the reaction 8 AlH3(N(CH3)3)(g) + RuCl2(CO)3(g) → RuAl6(s) + 2 AlCl(g) + 8 N(CH3)3(g) + 3 CO(g) + 12 H2(g) was studied in rev-vdW-DF2 (remark: this method missed its lab check, putting depositions too far uphill), where its ΔE_rxn (electronic) equals 0.94 eV, its Gibbs reaction energy at 200 °C, all gases at 1 bar each equals -9.30 eV, its Gibbs reaction energy at 300 °C, all gases at 1 bar each equals -11.27 eV and its Gibbs reaction energy at 400 °C, all gases at 1 bar each equals -13.26 eV.

An O atom (of a hydroxyl; neighbours In at 2.08 Å (which has 4 O), In at 2.15 Å (6 O); H at 0.985 Å; 0.98 Å from the defect) at interstitial H (charge +1; as a hydroxyl; nearest metals Ga at 2.4 Å, In at 2.4 Å, In at 2.7 Å, Zn at 2.8 Å and Zn at 3.0 Å) in In-Ga-Zn oxide (amorphous, 2:1:2 metal atomic ratio) was studied in LAK with a full core hole on r²SCAN geometries (remark: such values missed their lab check; a learned potential made the glass), where its O K-edge XANES onset shift (same atom, with defect minus without) equals 2.65 eV and its O K-edge absorption centroid shift relative to the same atom without the defect equals 1.00 eV.

Within PBE0-D3(BJ)/SMD//B3LYP-D4, the reaction of the OH⁻ ion with Si(GeH3)2F-H (a cluster model of SiGe) in water that breaks the Si-H bond (extra explicit waters: 3, etchant: 1 M, mechanism: associative) (remark: this method missed its lab check) is found to have a ΔGRC relative to isolated reactants (T = 25 °C) of 41.6 kJ mol⁻¹, a relative Gibbs energy of the intermediate adduct (25 °C, separated reactants taken as zero) of -19.3 kJ mol⁻¹, a Gibbs energy ΔG of the second TS (silicon–hydrogen bond cleavage and 2 hydrogen transfers) relative to the separate reactants at 25 °C of 31.1 kJ mol⁻¹ and a Gibbs free energy of the product complex relative to the separated reactants at 25 °C of -86.3 kJ mol⁻¹.

Within ωB97M-V//PBE0-D3(BJ), the gas-phase reaction Al(CH3)Br2 → AlBr + CH3Br (remark: this method missed its lab check on main-group barriers; the program warned about an electronic state) is found to have a one-step enthalpy of activation, 298 K of 415.1 kJ mol⁻¹.

the gas-phase dissociative electron attachment e⁻ + SiEtF → SiEt⁻ + F was studied in r²SCAN-D4//ωB97X-D3(BJ) (remark: not checked against measurements), where its thermochemical threshold at 0 K equals 5.12 eV.

fluorite-type PtGa2 [Fm-3m, no. 225] (r2SCAN lattice parameters and atomic positions) was studied in r²SCAN + Boltzmann transport with a constant mean free path (remark: not checked against measurements), where its orbital MR (B ⊥ I, Bλ = 100 T nm, three-axis average) equals 0.42 %, its orbital MR (B ⊥ I, Bλ = 1000 T nm, three-axis average) equals 15 %, its longitudinal orbital magnetoresistance Δρ/ρ at Bℓ = 100 T nm, averaged over three axes equals 0.33 % and its longitudinal orbital magnetoresistance Δρ/ρ at Bℓ = 1000 T nm, averaged over three axes equals 9.9 %.

Within r²SCAN+rVV10, a free-standing β-Ga2O3 (001) slab (C2/m phase) with 6 cation layers (hkl for a 12.2 × 3.0 × 5.8 Å cell, 2×1 in-plane cell, +2 NH3 per face per 37 Å²) (remark: not checked against measurements; sensitive to the arrangement of H) is found to have an average bond length in cation layer 1 from the surface with the higher vacuum level of 1.936 Å, an average bond length in cation layer 2 from the surface with the higher vacuum level of 1.930 Å, an average bond length in cation layer 3 from the surface with the higher vacuum level of 1.930 Å, an average bond length in cation layer 4 from the surface with the higher vacuum level of 1.931 Å, an average bond length in cation layer 5 from the surface with the higher vacuum level of 1.931 Å and an average bond length in cation layer 6 from the surface with the higher vacuum level of 1.935 Å.

the gas-phase dissociation MoCl2(OMe) → MoCl(OMe) + Cl was studied in ωB97M-V//ωB97X-D3(BJ) (remark: not checked against measurements), where its bond dissociation energy (BDE) at 0 K equals 4.22 eV.